Relaxed structures from a DFT study of Si3Ge (P-4m2) with P on 1.04% of the Si sites (3.8×10²⁰ cm⁻³); ordered alloy, periodic array of neutral dopants, site beside 4 Si, at the undoped r2SCAN lattice

They can include metastable forms, forms that only their symmetry keeps from distorting, and reference structures, such as a clean host or a free molecule. Many lattices were held, and may come from another functional.

A doped cell (32 Ge, 1 P and 95 Si atoms), relaxed in r2SCAN on the undoped crystal's lattice:
128
Lattice="7.7711 7.7711 10.9852 7.7711 -7.7711 -10.9852 -7.7711 7.7711 -10.9852" pbc="T T T"
Si -1.938 1.943 -19.207
Si 1.943 0.006 -17.885
Ge -0.011 0.015 -16.48
Ge -0.011 3.87 -16.48
Si 3.879 -1.943 -15.077
Si 0 1.943 -15.061
Si 3.886 1.943 -15.061
Si 1.943 -1.942 -13.731
Si 1.943 1.943 -13.724
Si -1.946 5.825 -13.732
Si 5.828 -3.892 -12.386
Si 1.943 -0.002 -12.388
Si 5.826 0.001 -12.389
Si -1.941 3.885 -12.389
Si 1.943 3.888 -12.388
Si 5.826 3.885 -12.389
Ge 3.885 -3.884 -10.985
Ge 0 0.001 -10.985
Ge 3.885 0.001 -10.985
Ge 0 3.884 -10.985
Ge 3.885 3.884 -10.985
Ge -7.756 7.76 -10.983
Ge -3.901 7.76 -10.983
Ge 0 7.769 -10.985
Ge 3.885 7.769 -10.985
Si 7.777 -5.828 -9.578
Si 3.883 -1.941 -9.581
Si 7.765 -1.935 -9.581
Si 0.001 1.943 -9.58
Si 3.884 1.943 -9.58
Si 7.768 1.943 -9.579
Si -3.88 5.82 -9.581
Si 0.002 5.827 -9.581
Si 3.883 5.827 -9.581
Si 7.765 5.82 -9.581
Si -5.828 5.833 -8.256
Si 1.943 -1.941 -8.239
Si 5.824 -1.939 -8.239
Si -1.941 1.943 -8.239
Si 1.943 1.943 -8.239
Si 5.826 1.943 -8.239
Si -1.939 5.824 -8.239
Si 1.943 5.826 -8.239
Si 5.824 5.824 -8.239
Si -1.948 9.714 -8.221
Si 1.943 9.714 -8.235
Si 5.82 -3.88 -6.897
Si 9.714 -3.892 -6.899
Si 1.943 0.001 -6.898
Si 5.827 0.002 -6.896
Si 9.714 -0.006 -6.892
Si -1.941 3.883 -6.897
Si 1.943 3.884 -6.898
Si 5.827 3.883 -6.897
Si 9.714 3.892 -6.892
Si -1.935 7.765 -6.897
Si 1.943 7.768 -6.899
Si 5.82 7.765 -6.897
Ge 0.001 0 -5.493
Ge 3.884 0 -5.493
Ge 7.769 0 -5.493
Ge -3.884 3.885 -5.493
Ge 0.001 3.885 -5.493
Ge 3.884 3.885 -5.493
Ge 7.769 3.885 -5.493
Ge -3.875 7.786 -5.495
Ge 0.005 7.771 -5.489
Ge 3.881 7.771 -5.489
Ge -3.875 11.641 -5.495
Ge 0.005 11.656 -5.489
Ge 3.881 11.656 -5.489
Si 3.885 -1.941 -4.089
Si 7.777 -1.942 -4.092
Si 11.651 -1.942 -4.092
Si -0.002 1.943 -4.09
Si 3.888 1.943 -4.09
Si 7.772 1.943 -4.087
Si 11.655 1.943 -4.087
Si 0.001 5.826 -4.089
Si 3.885 5.826 -4.089
Si 7.777 5.828 -4.092
Si 0.001 9.714 -4.087
Si 3.885 9.714 -4.087
Si 1.943 1.943 -2.754
Si 9.714 -1.943 -2.745
Si -1.942 1.943 -2.747
Si 5.828 1.943 -2.747
Si 9.714 1.943 -2.746
Si -1.94 5.831 -2.746
Si 1.943 5.833 -2.749
Si 5.825 5.831 -2.746
Si -1.938 9.714 -2.744
Si 1.943 9.714 -2.746
Si 5.824 9.714 -2.744
Si -1.94 13.597 -2.746
Si 1.943 13.595 -2.749
Si 1.943 0 -1.417
Si 5.829 0.006 -1.401
Si 9.714 0.001 -1.405
Si 13.599 0.006 -1.401
Si 1.943 3.886 -1.417
Si 5.829 3.879 -1.401
Si 9.714 3.884 -1.405
Si 1.943 7.772 -1.406
Si 5.83 7.772 -1.404
Si 1.943 11.656 -1.406
Ge 0.015 3.896 0.003
Ge 3.87 3.896 0.003
Ge 7.771 3.888 0.001
Ge 0 7.776 -0.004
Ge 3.885 7.776 -0.004
Ge 0 11.652 -0.004
Ge 3.885 11.652 -0.004
Si 3.879 1.943 1.407
Si 7.765 1.943 1.399
Si 11.663 1.943 1.399
Si 3.892 5.836 1.405
Si 7.773 5.83 1.404
Si 3.888 9.714 1.406
P 1.943 1.943 2.746
Si 1.943 5.823 2.729
Si 5.832 5.832 2.746
Si 1.943 9.714 2.742
Si 5.836 3.892 4.088
Si 9.714 3.888 4.086
Si 5.83 7.773 4.089
Ge 3.888 7.771 5.492
Si 7.772 5.83 6.896

A doped cell (32 Ge, 1 P and 95 Si atoms), relaxed in r2SCAN on the undoped crystal's lattice:
128
Lattice="7.7711 7.7711 10.9852 7.7711 -7.7711 -10.9852 -7.7711 7.7711 -10.9852" pbc="T T T"
Si 1.927 -0.009 -17.885
Ge 0 3.887 -16.466
Si 3.882 -1.945 -15.074
Si 0 1.943 -15.067
Si 3.884 1.943 -15.072
Si 1.942 -1.942 -13.729
Si -1.944 1.943 -13.729
Si 1.944 1.943 -13.729
Si -1.942 5.828 -13.729
Si 1.942 5.828 -13.729
Si 5.811 -3.898 -12.392
Si 1.941 0 -12.389
Si 5.826 0 -12.391
Si -1.941 3.886 -12.389
Si 1.941 3.886 -12.389
Si 5.826 3.886 -12.391
Ge 0 0.001 -10.984
Ge 3.884 0.002 -10.987
Ge -3.884 3.884 -10.987
Ge 0 3.884 -10.984
Ge 3.884 3.884 -10.987
Ge -3.876 7.766 -10.985
Ge 0 7.768 -10.983
Ge 3.876 7.766 -10.985
P 7.771 -5.828 -9.573
Si 3.882 -1.939 -9.58
Si 7.771 -1.938 -9.557
Si 0 1.943 -9.58
Si 3.884 1.943 -9.581
Si 7.771 1.943 -9.577
Si -3.882 5.824 -9.58
Si 0 5.826 -9.58
Si 3.882 5.824 -9.58
Si 7.771 5.823 -9.557
Si 5.841 -5.828 -8.24
Si 9.701 -5.828 -8.24
Si 1.941 -1.942 -8.238
Si 5.821 -1.936 -8.237
Si -1.942 1.943 -8.239
Si 1.942 1.943 -8.239
Si 5.825 1.943 -8.24
Si -5.821 5.822 -8.237
Si -1.941 5.827 -8.238
Si 1.941 5.827 -8.238
Si 5.821 5.822 -8.237
Si -1.95 9.714 -8.235
Si 1.95 9.714 -8.235
Si 5.844 -3.877 -6.9
Si 9.698 -3.877 -6.9
Si 1.943 0.001 -6.898
Si 5.828 0.004 -6.894
Si 9.714 0.004 -6.894
Si -1.943 3.885 -6.898
Si 1.943 3.885 -6.898
Si 5.828 3.881 -6.894
Si 9.714 3.881 -6.894
Si -1.944 7.77 -6.899
Si 1.944 7.77 -6.899
Si 5.844 7.762 -6.9
Ge 0 -0.001 -5.496
Ge 3.884 0.001 -5.493
Ge 7.771 0.001 -5.493
Ge -3.884 3.885 -5.493
Ge 0 3.887 -5.496
Ge 3.884 3.885 -5.493
Ge 7.771 3.885 -5.493
Ge -3.887 7.778 -5.497
Ge 0 7.773 -5.494
Ge 3.887 7.778 -5.497
Ge 7.771 7.769 -5.481
Ge -3.887 11.65 -5.497
Ge 3.887 11.65 -5.497
Si 3.889 -1.941 -4.088
Si 7.771 -1.937 -4.084
Si 11.653 -1.941 -4.088
Si 0 1.943 -4.094
Si 3.89 1.943 -4.09
Si 7.771 1.943 -4.088
Si 11.652 1.943 -4.09
Si 0 5.828 -4.091
Si 3.889 5.826 -4.088
Si 7.771 5.823 -4.084
Si 0 9.714 -4.089
Si 3.887 9.714 -4.087
Si -1.944 1.943 -2.757
Si 1.944 1.943 -2.757
Si 5.829 1.943 -2.747
Si 9.713 1.943 -2.747
Si -1.938 5.829 -2.745
Si 1.938 5.829 -2.745
Si 5.829 5.829 -2.744
Si -1.941 9.714 -2.748
Si 1.941 9.714 -2.748
Si -1.938 13.598 -2.745
Si 1.938 13.599 -2.745
Si 1.96 0.013 -1.407
Si 5.834 0.001 -1.407
Si 9.709 0.001 -1.407
Si 13.583 0.013 -1.407
Si 1.96 3.873 -1.407
Si 5.834 3.884 -1.407
Si 9.709 3.884 -1.407
Si 1.945 7.771 -1.405
Si 5.83 7.771 -1.404
Si 1.945 11.657 -1.405
Ge 0 3.903 -0.008
Ge 3.895 3.891 0.001
Ge 7.771 3.888 0.003
Ge 11.647 3.891 0
Ge 0 7.767 -0.006
Ge 3.887 7.773 -0.002
Ge 0 11.661 -0.006
Ge 0 15.525 -0.008
Si 3.877 1.943 1.392
Si 7.771 1.943 1.402
Si 11.665 1.943 1.392
Si 3.889 5.832 1.405
Si 7.771 5.831 1.405
Si 3.887 9.714 1.404
Si 1.95 5.835 2.749
Si 5.83 5.829 2.748
Si 1.946 9.714 2.745
Si 5.827 3.886 4.087
Si 9.715 3.886 4.087
Si 5.828 7.772 4.087
Ge 7.771 3.884 5.491
Ge 3.887 7.772 5.492
Si 7.771 5.829 6.895
